Compound	Space group	Case	Theory	Remark	A$_{iso}$(³¹P) [MHz]	³¹P anisotropic hyperfine coupling constant b (A∥ = a + 2b) [MHz]
zinc-blende SiGe	F-43m	P on Ge's site next to a vacancy of Si, an ordered alloy, charge -2, spin 1/2, about Cs symmetry, nucleus: P with 3 Si at 2.30 Å, part of the defect, 3.66 Å from the atom with the most spin	PBEsol on HSE06 geometries	the isotropic part lacks core polarization; in a test radical the isotropic part was over 25% off the all-electron value	-5.02	-0.71
zinc-blende GaP	F-43m	vacancy of P, charge +2, spin 1/2, about C3v symmetry, nucleus: P with 4 Ga at 2.35 to 2.36 Å, 5.77 Å from the atom with the most spin, mean of 3 alike	r2SCAN on HSE06 geometries	this charge is never the stable one; the isotropic part lacks core polarization	9.88	2.96
InP (indium phosphide)	-	(v$_{In}$ + v$_{P}$) complex, charge -1, spin 1/2, about C3v symmetry, nucleus: P with 4 In at 2.56 Å, 6.32 Å from the atom with the most spin, mean of 6 alike	DFT-HSE06	this charge is never the stable one; the isotropic part lacks core polarization	11.3	1.94
β-Si$_3$N$_4$	-	(P$_{Si}$ + P$_{Si}$) complex, charge -1, spin 1/2, about C1 symmetry, nucleus: P with 2 N at 1.73 to 1.76 Å, part of the defect and with the most spin	r2SCAN on HSE06 geometries	this charge is never the stable one; the isotropic part lacks core polarization	443	259
4H-SiC	-	(P$_{Si}$ + v$_{C}$) complex, 4H polytype, charge +2, spin 1/2, on the quasi-cubic site of C and the quasi-cubic site of Si, about C3v symmetry, nucleus: P with 3 C at 1.81 Å, part of the defect and with the most spin	r2SCAN on HSE06 geometries	the isotropic part lacks core polarization	1090	144
alpha-quartz SiO$_2$	P3$_2$21	(N$_{O}$ + P$_{Si}$) complex, charge -1, spin 1/2, about C1 symmetry, nucleus: P with 1 N at 1.56 Å and 3 O at 1.65 to 1.79 Å, part of the defect and with the most spin	DFT-HSE06	this charge is never the stable one; the isotropic part lacks core polarization	2833	138
corundum (Al$_2$O$_3$)	-	P$_{O}$ defect, charge 0, spin 1/2, about C2 symmetry, nucleus: P with 4 Al at 2.12 to 2.24 Å, part of the defect and with the most spin	DFT-HSE06	the isotropic part lacks core polarization	102	269
sinoite (Si$_2$N$_2$O)	-	(P$_{Si}$ + H$_{i}$) complex, charge +1, spin 1/2, about C1 symmetry, nucleus: P with 1 O at 1.55 Å and 3 N at 1.64 Å, part of the defect, 3.09 Å from the atom with the most spin	DD-PBE0 on HSE06 geometries	this charge is never the stable one; the isotropic part lacks core polarization	0.34	1.19
HfSiO4	I41/amd	P on Si's site, charge 0, spin 1/2, about C2 symmetry, nucleus: P with 4 O at 1.60 to 1.68 Å, part of the defect and with the most spin	DFT-HSE06	this charge is never the stable one; the isotropic part lacks core polarization	2959	130
ZnO (zinc oxide)	-	P$_{O}$ defect, charge 0, spin 1/2, about C1 symmetry, nucleus: P with 4 Zn at 2.26 to 2.29 Å, part of the defect and with the most spin	r2SCAN on HSE06 geometries	the isotropic part lacks core polarization	117	195